We ran ωB97X-D3(BJ) on gaseous TiCl(OMe)3⁺ (doublet, cation of: chlorotrimethoxotitanium) and found that its Ti-Cl internuclear distance is 2.178 Å, its center-to-ligand d_min(Ti–O) is 1.715 Å, its longest Ti(center)–O(ligand) distance is 2.050 Å, its minimum Cl-Ti-O angle is 104 °, its maximum Cl-Ti-O angle is 113 ° and its minimum bond angle θ(O–Ti–O) is 105 °.

When the protonolysis reaction TiF4(g) + HCl(g) → TiClF3(g) + HF(g) is calculated with ωB97X-D3(BJ), the newly formed Ti–Cl bond distance in product 1 is 2.17 Å, the Mayer's bond order for the new titanium-chlorine bond in the first-listed product is 1.12, the Hirshfeld charge q(Ti) in the first product is 0.74 e, the r(H–F) for the bond formed in the second product is 0.93 Å and the Mayer bond order between the newly bonded H and F atoms in the second product is 0.97.

When gaseous TiCl4(NCMe) (NCMe: acetonitrile) is calculated with PBE0-D3(BJ), the Ti-Cl bond distance, center to ligand is 2.193 Å, the Ti-N bond distance, center to ligand is 2.267 Å, the IAO partial charge of the central Ti atom is 1.20 e and the Bader charge of the central Ti atom is 2.12 e.

We ran ωB97X-D3(BJ) on the transition state of the gas-phase abstraction Ti(CH3)Cl3 + H → Ti(CH3)Cl2 + HCl (doublet path) and found that its d(Ti–Cl) of the breaking bond is 2.24 Å, its breaking-bond Ti-Cl MBO is 0.99, its forming H–Cl bond length is 2.09 Å and its H–Cl Mayer bond order (forming bond) is 0.16.

We ran PBE0-D3(BJ) on gaseous TiCl(NH2)3 and found that its Ti-Cl bond distance, center to ligand is 2.238 Å, its Ti-N bond distance, center to ligand is 1.872 Å, its IAO partial charge of the central Ti atom is 1.37 e and its Bader charge of the central Ti atom is 2.16 e.

When gaseous TiCl3(NSi2H6)⁻ (doublet, anion of: trichloro(disilylamido)titanium) is calculated with ωB97X-D3(BJ), the Ti–Cl distance (center to ligand) is 2.292 Å, the Ti-N internuclear distance is 1.955 Å, the minimum bond angle θ(Cl–Ti–Cl) is 108 °, the maximum Cl-Ti-Cl angle is 117 °, the minimum Cl-Ti-N angle is 105 ° and the maximum Cl-Ti-N angle is 110 °.

We ran ωB97X-D3(BJ) on gaseous TiCl(OEt)⁻ (doublet, anion of: chloro(ethoxo)titanium) and found that its Ti-Cl internuclear distance is 2.324 Å, its Ti-O internuclear distance is 1.831 Å and its Cl–Ti–O angle is 178 °.

When gaseous TiCl3(NC4H8)⁻ (doublet, anion of: trichloro(pyrrolidino)titanium) is calculated with ωB97X-D3(BJ), the Ti–Cl distance (center to ligand) is 2.327 Å, the Ti-N internuclear distance is 1.899 Å, the minimum bond angle θ(Cl–Ti–Cl) is 110 °, the maximum Cl-Ti-Cl angle is 113 °, the minimum Cl-Ti-N angle is 101 ° and the maximum Cl-Ti-N angle is 110 °.

We ran ωB97X-D3(BJ) on gaseous TiCl2(NEtMe)⁻ (triplet, anion of: dichloro(ethylmethylamido)titanium) and found that its Ti–Cl distance (center to ligand) is 2.370 Å, its Ti-N internuclear distance is 1.987 Å, its Cl–Ti–Cl valence angle is 130 ° and its Cl–Ti–N angle is 115 °.

When gaseous TiCl4⁻ (doublet, anion of: titanium tetrachloride) is calculated with ωB97X-D3(BJ), the Ti–Cl distance (center to ligand) is 2.280 Å, the minimum bond angle θ(Cl–Ti–Cl) is 105 ° and the maximum Cl-Ti-Cl angle is 112 °.

We ran ωB97X-D3(BJ) on the activated complex through which TiCl4 and Si2H6 exchange ligands in the gas phase to form TiHCl3 and SiH3SiH2Cl (on the singlet potential energy surface) and found that its d(Ti–Cl) of the breaking bond is 2.36 Å, its breaking-bond Ti-Cl MBO is 0.70, its d(Si–H) of the breaking bond is 1.67 Å, its breaking-bond Si-H MBO is 0.40, its forming Ti–H bond length is 1.77 Å and its Ti–H Mayer bond order (forming bond) is 0.51.

We ran ωB97X-D3(BJ) on a reaction intermediate of Ti(CH3)Cl3 + Al(CH3)3 → Ti(CH3)2Cl2 + Al(CH3)2Cl (ligand exchange, gas phase) (S = 0, new bonds formed and old bonds not yet broken) and found that its Ti–Cl separation for the bond that undergoes scission in the reaction is 2.57 Å, its Ti-Cl MBO (bond broken on reaction) is 0.50, its Al–C separation for the bond that undergoes scission in the reaction is 2.03 Å, its Al-C MBO (bond broken on reaction) is 0.71, its Ti-C internuclear distance for the bond formed in going from reactants to products is 2.43 Å and its Ti-C MBO (bond formed on reaction) is 0.50.